formula & symmetry & system & functional & remark & Voronoi spin population of the atom [electrons] \\
\hline
ferroelectric orthorhombic HfO2 & - & Si(Hf)-Si(Hf) associate, charge +1, spin 1/2, about C1 symmetry, nucleus: Hf with 7 O at 2.09 to 2.26 Å, 3.71 Å from the atom with the most spin & DD-PBE0 on HSE06 geometries & a lower, rearranged state exists; the electron may be partly the host's own & 0.000 \\
4H-SiC & P63mc & interstitial Au, 4H polytype, charge +2, spin 1/2, about Cs symmetry, nucleus: Au with 4 C at 2.04 to 2.38 Å and 1 Si at 2.31 Å, part of the defect, 2.1 Å from the atom with the most spin & r2SCAN on HSE06 geometries & - & 0.157 \\
diamond cubic Si & - & Bi(Si) defect, charge 0, spin 1/2, about Td symmetry, nucleus: Si with 4 Si at 2.36 Å, 3.86 Å from the atom with the most spin, mean of 12 alike & DD-PBE0 on HSE06 geometries & the cell is far too small for this state & 0.009 \\